Computed values

r2SCAN+rVV10 gives Cs$_3$PaNp$_2$S$_6$ [C2/m, no. 12] a calculated band gap with spin-orbit coupling of 0.00 eV. r²SCAN gives CuRu$_5$Ta$_2$B$_2$ [P4/mbm] a calculated band gap with spin-orbit coupling of 0.00 eV. r²SCAN gives Ca$_6$Au$_3$Ge$_5$ [Cm, no. 8] a calculated band gap with spin-orbit coupling of 0.00 eV. r²SCAN gives Ir$_2$B$_3$ [P6$_3$/mmc, no. 194] a calculated band gap with spin-orbit coupling of 0.00 eV. r²SCAN predicts that TiTa$_3$ [Fm-3m, no. 225] has a calculated band gap with spin-orbit coupling of 0.00 eV. r²SCAN predicts that RhIr [I4$_1$/amd, no. 141] has a calculated band gap with spin-orbit coupling of 0.00 eV. r²SCAN gives Sc$_3$AuSi$_3$ [C2/m, no. 12] a calculated band gap with spin-orbit coupling of 0.00 eV. r²SCAN gives Y$_2$Ni$_3$IrAs$_4$ [P-4m2, no. 115] a calculated band gap with spin-orbit coupling of 0.00 eV. r²SCAN gives Sc2Ta3C4 [C2/m] a calculated band gap with spin-orbit coupling of 0.00 eV. r²SCAN gives HfTi$_2$Sn [P4/mmm, no. 123] a calculated band gap with spin-orbit coupling of 0.00 eV. r²SCAN gives TaCo [R-3m, no. 166] a calculated band gap with spin-orbit coupling of 0.00 eV. HSE06 predicts that PtAuBi [F-43m, no. 216] has a calculated band gap with spin-orbit coupling of 0.00 eV. HSE06 predicts that Ba$_4$PtTi$_3$O$_{12}$ [P3m1, no. 156] has a calculated band gap with spin-orbit coupling of 2.39 eV. r²SCAN gives CaIrSi$_2$ [Cmcm, no. 63] a calculated band gap with spin-orbit coupling of 0.00 eV. r²SCAN predicts that BaAg$_2$GaSn [Imm2, no. 44] has a calculated band gap with spin-orbit coupling of 0.00 eV. r²SCAN gives MgAu$_3$Zn [P2$_1$/m, no. 11] a calculated band gap with spin-orbit coupling of 0.00 eV.